Calculated properties

r²SCAN+rVV10 predicts that Pb₂CdTeO₆ [R3̄] has a m_h* along the heaviest direction of 1.61 m0, an energy separation between the highest and second-highest valence bands at the VBM k-point of 0.27 eV, a closest approach in energy of the next band to the lowest conduction band in the vicinity of the CBM of 3.07 eV and a closest approach in energy of the top valence band to the next lower band around the VBM of 0.00 eV.
RPBE predicts that the (201) facet of La-Cu-In compound La₂Cu₂In [P4/mbm] has a dissociative chemisorption energy of CH₄ with fragments on neighbouring sites at the RPBE level of 0.62 eV.
r²SCAN gives the (001) facet of Zr-Ni compound Zr₃Ni [Cmcm] (non-spin-polarized) a specific surface energy of 1.99 J/m2.
r²SCAN predicts that WO₂I₂ [Imm2] has an average volume per atom of 25.3 Å3/atom.
r²SCAN gives the Lu-Mg-Ni-Cd compound Lu₂MgNiCd [Amm2] a net spin moment of 0.00 μB per atom.
r²SCAN+rVV10 predicts that BSe [P6₃mc] has a calculated E_g of 2.09 eV.
r²SCAN predicts that the potassium actinium oxide KAcO₂ [R3̄m] has a density of 6.15 g/cm^3, a decomposition energy (negative if stable) of -89 meV per atom and a cohesion energy of 5.28 eV per atom.
HSE06, with the vacuum from r²SCAN+rVV10 predicts that the (0001) facet of lithium palladium chloride Li₂PdCl₆ [R3̄] has a HSE06-calculated ionization energy (IE) of 8.71 eV and an EA (HSE06, most stable surface) of 5.89 eV.